DFT results

formula; symmetry; system; method; remark; result
Pd₃Al; I4/mcm; neutral Al vacancy defect (VAl), 32-atom cell; HSE06; -; density of states within about 0.4 eV of the Fermi energy 0.394 states/eV per atom
ScRh6Ga5; C2/m; -; r2SCAN+SOC; -; density of states within about 0.4 eV of the Fermi energy 0.354 states/eV per atom
Y₃Au₂Al₇; R3̄m; -; LDA; -; density of states within about 0.4 eV of the Fermi energy 0.384 states/eV per atom
Sc₃HfPd₄; R3̄m; -; r2SCAN+SOC; -; density of states within about 0.4 eV of the Fermi energy 0.694 states/eV per atom
Pt₄Sn; C2/c; -; vdW-DF3-opt1; -; density of states within about 0.4 eV of the Fermi energy 0.591 states/eV per atom
corundum-type V₂O₃; -; W atom occupying a vanadium lattice site (W_V), 1 in 16; MVS; -; "density of states within about 0.4 eV of the Fermi energy 0.577 states/eV per atom; DOS spin polarization near EF 91.81 %; total spin moment ms of the cell 26.99 Bohr magnetons; largest local spin magnetic moment μ_spin 1.848 Bohr magnetons"
Sr₂CuGa; R3m; Zr atom occupying a Sr lattice site (ZrSr) (site 1 of 2), 1 in 14; r2SCAN; -; density of states within about 0.4 eV of the Fermi energy 0.757 states/eV per atom
CaAl4; I4/mmm; Sc substituting for Ca, 1 in 9; BEEF-vdW; -; density of states within about 0.4 eV of the Fermi energy 0.408 states/eV per atom
Au; Fm-3m; Mg substituting for Au, 1 in 27; r2SCAN+SOC; -; density of states within about 0.4 eV of the Fermi energy 0.310 states/eV per atom
Au₂GaSn₂; Cmc2₁; In atom occupying a Ga lattice site (InGa), 1 in 6; HSE06; -; density of states within about 0.4 eV of the Fermi energy 0.239 states/eV per atom
A15 Mo3Si; Pm-3n; Sn substituting for Si, 1 in 8; r2SCAN+D3(BJ)-ATM; -; density of states within about 0.4 eV of the Fermi energy 0.468 states/eV per atom
Sc2HfB6; P6/mmm; -; r2SCAN; -; density of states within about 0.4 eV of the Fermi energy 0.232 states/eV per atom
Pt3Pd5; R-3m; neutral Pt-on-Pd antisite (site 1 of 3), 32-atom cell; r2SCAN+SOC; -; density of states within about 0.4 eV of the Fermi energy 1.474 states/eV per atom
AgIn₄Bi; Pm; Pb atom occupying an In lattice site (PbIn) (site 3 of 4), 6.25% Pb; HSE06; -; density of states within about 0.4 eV of the Fermi energy 0.363 states/eV per atom
Sc₃HfC₂S₂; P3m1; neutral Hf-on-S antisite defect (HfS) (next to 3 Hf and 3 Sc), 32-atom cell; r2SCAN; -; density of states within about 0.4 eV of the Fermi energy 0.280 states/eV per atom
Ca₂TiRh₄As₃; P4̄m2; neutral interstitial Ca (Caᵢ), 30-atom cell; BEEF-vdW; -; density of states within about 0.4 eV of the Fermi energy 0.582 states/eV per atom
Ca₂PtPd₃Si₄; C222; Bi atom occupying a Si lattice site (BiSi) (site 3 of 3), 1 in 12; SOGGA; -; density of states within about 0.4 eV of the Fermi energy 0.434 states/eV per atom
Mn2B; I4/mcm; Co substituting for Mn, 1 in 16; LDA; -; "density of states within about 0.4 eV of the Fermi energy 1.048 states/eV per atom; largest local spin magnetic moment μ_spin 0.004 Bohr magnetons"
Sr₂Rh₅Ge₄; Fmmm; Sn atom occupying a Ge lattice site (SnGe), 1 in 12; PBEsol; -; density of states within about 0.4 eV of the Fermi energy 0.379 states/eV per atom
La3Cu4P4O2; I4/mmm; -; PBEsol; doubtful; density of states within about 0.4 eV of the Fermi energy 0.242 states/eV per atom
Ba₂Nb₅O₉; P4/mmm; Ta atom occupying a Ba lattice site (TaBa), 1 in 4; HSE06; -; density of states within about 0.4 eV of the Fermi energy 0.118 states/eV per atom
SnSi₆CGe₆; Cm; Bi atom occupying a Ge lattice site (BiGe) (site 6 of 6), 1 in 18; LDA; -; density of states within about 0.4 eV of the Fermi energy 0.096 states/eV per atom
TaNbMo2S8; Pmm2; -; HSE12; -; density of states within about 0.4 eV of the Fermi energy 0.258 states/eV per atom
Ge₂Si₃C₃; Pm; -; LDA; -; density of states within about 0.4 eV of the Fermi energy 0.173 states/eV per atom